First-principles data

Formula & Symmetry & experimental value & Functional & Total magnetic moment per atom [μB per atom] \\
\hline
hafnium monosilicide & I4_1/amd & - & r2SCAN & 0.00 \\
YGa2 & P6/mmm & - & r2SCAN & 0.00 \\
In3ClF2 & P213 & - & r²SCAN+rVV10 & 0.00 \\
Ti2Si & P6_222 & - & r2SCAN & 0.00 \\
FeCoB & I41/amd & - & r2SCAN & 1.29 \\
RaLaFe2O5 & P4/mmm & - & HSE06 & 0.00 \\
L12 FeNi3 & Pm-3m & saturation moment per atom 1.22 μB (single crystal, 300 K, atomically ordered, volume magnetization) & r2SCAN & 1.33 \\
indium antimonate & I4_1md & - & r2SCAN & 0.00 \\
Ti11MoRe2Os2B16 & Pmm2 & - & r2SCAN & 0.00 \\
Ti4Pt3Be5 & Amm2 & - & r2SCAN & 0.00 \\
Lu2AgGa3 & P3m1 & - & r2SCAN & 0.00 \\
Hf2InB & P6_3/mmc & - & r2SCAN & 0.00 \\
ScTc2SiC & Cmcm & - & r2SCAN & 0.00 \\
TaRe2Al & Fm-3m & - & r2SCAN & 0.00 \\
YCuGa3 & I4mm & - & r2SCAN & 0.00 \\
BeGa2SnP4 & I-42m & - & r2SCAN & 0.00 \\
TiRu6Si5 & Cmmm & - & r2SCAN & 0.00 \\
alpha-quartz germanium dioxide & P3_121 & - & r2SCAN & 0.00 \\
Mg2Pd2Si & C2/c & - & r2SCAN & 0.00 \\
Sc5Co2Bi & P4/mmm & - & r²SCAN+rVV10 & 0.38 \\
IrAl3 & P6_3/mmc & - & r2SCAN & 0.00 \\
BaLaFe2O5 & P4/mmm & - & r2SCAN & 0.00 \\
BiMgZnInO6 & R3 & - & r2SCAN & 0.00 \\
MgNb4N3 & R-3m & - & r2SCAN & 0.00 \\
Al2Si8C9O & P3m1 & - & r²SCAN+rVV10 & 0.00 \\
Cd6OS5 & P-4m2 & - & r²SCAN+rVV10 & 0.00 \\
NiZnAl2 & P42/mnm & - & PBEsol & 0.00 \\
Ti5Si4 & Pnma & - & r2SCAN & 0.00 \\
TaNbCH & P3m1 & - & r2SCAN & 0.00 \\
Mg2ZrIr2 & P4_12_12 & - & r2SCAN & 0.00 \\
BiGaGe6O16 & Pmmn & - & r2SCAN & 0.00 \\
Pd5InTe2 & I4/mmm & - & r2SCAN & 0.00 \\